Computed values

[DFT (r2SCAN)] willemite-II Si3N4 [I-43d], C substituting for N, 1 in 16: length of lattice vector a = 6.469 angstrom, average distance from the impurity site to the 3 nearest atoms = 1.822 angstrom, relative change in mean atomic volume = 1.244 %
[DFT (r2SCAN)] Ge3 Si5 Sn4 [#156], Al atom occupying a Si lattice site (Al_Si) (site 5 of 5), 1-in-15 replacement: length of lattice vector a = 4.146 angstrom, unit-cell parameter c = 20.57 angstrom, average distance from the impurity site to the 4 nearest atoms = 2.517 angstrom, relative change in mean atomic volume = 0.226 %